Computed values

optB88-vdW//rev-vdW-DF2 gives the decomposition of adsorbed SiH3OC(CF3)(CHC(CF3)(O)) to adsorbed hfac and SiH3 on Ir(111) (hfac: hexafluoroacetylacetonate) (remark: not checked against measurements) a reaction energy (each species adsorbed separately) of -1.71 eV.
PBE0-D3(BJ) on r²SCAN+rVV10 geometries gives the reaction Ga-O + HF → Ga-F + H-O of one molecule with one Ga-O bond in Ga2O3 (amorphous) (one scissile bond of 1.84 Å selected for a low-lying transition state, with 4 O around the target Ga and 3 Ga around the leaving O, whose other bonds are at 94° and 118° to it) (remark: the same calculation in r2SCAN+rVV10 missed its lab check on reaction energies; a learned potential made the glass; other bonds change too; the search is unsure in glasses with a metal; the attacked bond doesn't fully break) a reaction energy (from the free gas and the empty glass, negative if favourable) of -0.81 eV.